rhombohedral CaNiF6 (calcium nickel fluoride) [No. 148] (ε_[1-100] = +1.5%, uniaxial) was studied in PBEsol, where its static dielectric constant equals 6. Within PBEsol, 2H-GaP (at 1.5 GPa) is found to have a static dielectric constant of 12. As measured, GaP (zincblende, F-43m) at ambient pressure has a static permittivity of 11.1 (300 K). orthorhombic Ga2Al5P7 (gallium aluminum phosphide) [No. 44] was studied in PBEsol, where its static dielectric constant equals 11. orthorhombic GeGa2O4 [No. 40] ((010) plane strained biaxially by +1%) was studied in r2SCAN, where its static dielectric constant equals 9. monoclinic YInF4 (yttrium indium fluoride) [No. 15] was studied in PBEsol, where its static dielectric constant equals 17. monoclinic Fr2Li3Cl5 (francium lithium chloride) [No. 12] was studied in PBEsol, where its static dielectric constant equals 10. Within r2SCAN, monoclinic BeZnCdS2Se [No. 4] is found to have a static dielectric constant of 9. NaMgSb [F-43m] was studied in PBEsol (remark: doubtful), where its static dielectric constant equals 14. Within r2SCAN, KTaP2 [I-42d] (remark: doubtful) is found to have a static dielectric constant of 21. Within r2SCAN, monoclinic Ca5As5P3 [No. 8] is found to have a static dielectric constant of 17. triclinic InBi3Sb4O12 [No. 1] was studied in r2SCAN, where its static dielectric constant equals 24. monoclinic Cs3RbAu2As2 (cesium rubidium gold arsenide) [No. 6] was studied in PBEsol (remark: doubtful), where its static dielectric constant equals 14. Within PBEsol, monoclinic Li3PSSe3 [No. 8] is found to have a static dielectric constant of 8. Within r2SCAN, tetragonal Na2ZnSiTe4 [No. 82] is found to have a static dielectric constant of 9. Within r2SCAN, CaMg2As2O8 [P-3] is found to have a static dielectric constant of 8. orthorhombic KZnAuSe2 (potassium zinc gold selenide) [No. 67] was studied in r2SCAN, where its static dielectric constant equals 14. Within PBEsol, rhombohedral Li2NbBiO6 (lithium niobium bismuth oxide) [No. 148] is found to have a static dielectric constant of 40. Within PBEsol, SrCaSn2O6 [Pmc21] (on the lattice of SrCaPb2O6) is found to have a static dielectric constant of 29. Within N12, cubic CuBC4N4 [No. 215] is found to have a static dielectric constant of 3. monoclinic Cs2OsO2F4 [No. 12] (ε_[001] = -2.4%, uniaxial) was studied in PBEsol (remark: doubtful), where its static dielectric constant equals 8. Within r2SCAN, orthorhombic Cs2CdS2 (cesium cadmium sulfide) [No. 72] (+1.6% equibiaxial strain in (010), other strain components zero) is found to have a static dielectric constant of 9. AuSiAs [R3m] (+3% uniaxial strain along [11-20]) was studied in PBEsol (remark: doubtful), where its static dielectric constant equals 14. Cs2NaGaH6 [Fm-3m] (on the lattice of Cs2NaInH6) was studied in LDA (remark: doubtful), where its static dielectric constant equals 13. Within PBEsol, tetragonal BaHfN2 (barium hafnium nitride) [No. 129] (remark: doubtful) is found to have a static dielectric constant of 33.